Formula	System	Theory	Remark	Transition level above valence band of amorphous In2O3 (+3/+1) [eV]
an O vacancy with added H near the interface of amorphous HfO2 on amorphous In2O3	5.4 Å into the amorphous HfO2 from interface 1	DFT (r2SCAN)	one site in one model; one charge is only metastable; the passivant doesn't stay bonded at the defect; includes a wider rearrangement of the stack; the same calculation in HSE06 missed its lab check	2.41